Relaxed structures from a DFT study of these cases:
- an inhibitor layer of (dimethylamino)dimethyl(octyl)silane (bound by SiMe2(nOct)(NMe2) → SiC12H28N* + ½ H2) on bare TiN(100)
- a full inhibitor layer of (dimethylamino)dimethyl(octyl)silane (bound by SiMe2(nOct)(NMe2) → SiC12H28N* + ½ H2) on bare TiN(100)

They can include metastable forms and reference structures, such as a clean host or a free molecule. Learned potentials proposed many of the starting structures, and made any amorphous part.

A slab (C12H28N81SiTi80), relaxed in r2SCAN+rVV10 with the first 80 atoms held:
202
Lattice="13.3585 0 0 0 13.3585 0 0 0 32.5" pbc="T T F"
N 0 0 6
N 6.679 0 6
Ti 4.676 0.668 6
Ti 11.355 0.668 6
N 2.672 1.336 6
N 9.351 1.336 6
Ti 0.668 2.004 6
Ti 7.347 2.004 6
N 5.343 2.672 6
N 12.023 2.672 6
Ti 3.34 3.34 6
Ti 10.019 3.34 6
N 1.336 4.008 6
N 8.015 4.008 6
Ti 6.011 4.676 6
Ti 12.691 4.676 6
N 4.008 5.343 6
N 10.687 5.343 6
Ti 2.004 6.011 6
Ti 8.683 6.011 6
N 0 6.679 6
N 6.679 6.679 6
Ti 4.676 7.347 6
Ti 11.355 7.347 6
N 2.672 8.015 6
N 9.351 8.015 6
Ti 0.668 8.683 6
Ti 7.347 8.683 6
N 5.343 9.351 6
N 12.023 9.351 6
Ti 3.34 10.019 6
Ti 10.019 10.019 6
N 1.336 10.687 6
N 8.015 10.687 6
Ti 6.011 11.355 6
Ti 12.691 11.355 6
N 4.008 12.023 6
N 10.687 12.023 6
Ti 2.004 12.691 6
Ti 8.683 12.691 6
Ti 0 0 8.112
Ti 6.679 0 8.112
N 4.676 0.668 8.112
N 11.355 0.668 8.112
Ti 2.672 1.336 8.112
Ti 9.351 1.336 8.112
N 0.668 2.004 8.112
N 7.347 2.004 8.112
Ti 5.343 2.672 8.112
Ti 12.023 2.672 8.112
N 3.34 3.34 8.112
N 10.019 3.34 8.112
Ti 1.336 4.008 8.112
Ti 8.015 4.008 8.112
N 6.011 4.676 8.112
N 12.691 4.676 8.112
Ti 4.008 5.343 8.112
Ti 10.687 5.343 8.112
N 2.004 6.011 8.112
N 8.683 6.011 8.112
Ti 0 6.679 8.112
Ti 6.679 6.679 8.112
N 4.676 7.347 8.112
N 11.355 7.347 8.112
Ti 2.672 8.015 8.112
Ti 9.351 8.015 8.112
N 0.668 8.683 8.112
N 7.347 8.683 8.112
Ti 5.343 9.351 8.112
Ti 12.023 9.351 8.112
N 3.34 10.019 8.112
N 10.019 10.019 8.112
Ti 1.336 10.687 8.112
Ti 8.015 10.687 8.112
N 6.011 11.355 8.112
N 12.691 11.355 8.112
Ti 4.008 12.023 8.112
Ti 10.687 12.023 8.112
N 2.004 12.691 8.112
N 8.683 12.691 8.112
N 0.004 0 10.237
N 6.681 0.005 10.235
Ti 4.682 0.684 10.235
Ti 11.363 0.667 10.221
N 2.677 1.339 10.244
N 9.351 1.337 10.237
Ti 0.673 2.003 10.225
Ti 7.344 2.035 10.217
N 12.018 2.673 10.241
Ti 3.359 3.342 10.242
Ti 9.997 3.348 10.227
N 1.339 4.007 10.239
Ti 6.025 4.656 10.226
Ti 12.686 4.674 10.224
N 4.011 5.342 10.237
N 10.683 5.342 10.248
Ti 2.002 6.01 10.224
Ti 8.675 5.985 10.227
N 6.679 6.678 10.238
N 13.355 6.678 10.241
Ti 4.67 7.34 10.227
Ti 11.35 7.346 10.224
N 2.669 8.014 10.239
N 9.348 8.009 10.241
Ti 0.667 8.682 10.223
Ti 7.352 8.688 10.221
N 5.344 9.348 10.24
N 12.021 9.35 10.24
Ti 3.341 10.018 10.221
Ti 10.019 10.022 10.224
N 1.337 10.686 10.24
N 8.015 10.688 10.237
Ti 6.01 11.352 10.219
Ti 12.69 11.355 10.225
N 4.009 12.027 10.242
N 10.689 12.024 10.236
Ti 2.005 12.692 10.224
Ti 8.684 12.688 10.224
N 5.346 2.673 10.255
N 8.013 4.009 10.254
Ti 0.001 -0.001 12.233
Ti 2.679 1.337 12.239
Ti 9.362 1.334 12.222
Ti 12.026 2.669 12.232
Ti 1.33 4.004 12.229
Ti 10.679 5.34 12.244
Ti 3.996 5.351 12.248
Ti 6.682 6.687 12.222
Ti 13.354 6.679 12.234
Ti 2.669 8.018 12.232
Ti 9.352 8.018 12.231
Ti 5.343 9.352 12.232
Ti 12.022 9.35 12.234
Ti 1.336 10.687 12.233
Ti 8.015 10.687 12.231
Ti 4.009 12.021 12.233
Ti 10.687 12.02 12.236
Ti 6.678 13.349 12.222
N 7.365 1.981 12.285
Ti 5.366 2.681 12.348
N 5.994 4.702 12.305
N 4.683 0.665 12.395
N 11.359 0.667 12.38
N 0.669 2.004 12.384
N 3.339 3.34 12.392
N 10.018 3.334 12.399
N 12.688 4.673 12.392
N 1.995 6.014 12.385
N 8.678 6.013 12.397
N 11.352 7.346 12.392
N 4.676 7.356 12.386
N 0.666 8.684 12.391
N 7.348 8.684 12.387
N 3.339 10.02 12.39
N 10.017 10.016 12.389
N 6.012 11.353 12.39
N 12.692 11.352 12.388
N 2.006 12.69 12.391
N 8.686 12.693 12.384
Ti 8.008 3.996 12.452
H 7.395 1.247 14.531
H 3.222 4.991 14.506
N 6.078 2.874 14.638
C 7.291 3.787 14.575
H 4.867 5.701 14.62
H 3.618 1.535 14.791
H 10.499 11.564 14.775
H 12.589 12.899 14.842
H 1.401 0.632 14.928
H 6.987 4.798 14.878
H 10.377 0.697 15.045
H 5.734 0.802 14.996
H 12.678 2.03 15.045
H 1.692 3.12 15.038
H 8.205 12.515 15.028
C 6.521 1.551 15.114
C 4.107 5.111 15.142
H 8.013 3.446 15.331
C 3.48 2.103 15.725
Si 4.783 3.463 15.718
C 10.186 12.016 15.732
C 12.291 0.035 15.781
C 10.772 0.06 15.848
C 1.145 1.198 15.836
H 8.304 10.931 15.8
C 8.671 11.96 15.843
C 12.993 1.384 15.877
C 1.998 2.461 15.862
H 3.784 5.717 15.993
H 6.838 1.573 16.166
H 3.745 1.396 16.522
H 10.64 11.378 16.499
H 12.67 12.742 16.578
H 1.446 0.554 16.673
H 10.447 0.514 16.792
H 12.696 1.899 16.798
H 1.814 3.021 16.787
H 8.331 12.392 16.788
C 5.444 3.717 17.451
H 6.208 4.497 17.475
H 5.876 2.809 17.877
H 4.629 4.031 18.11
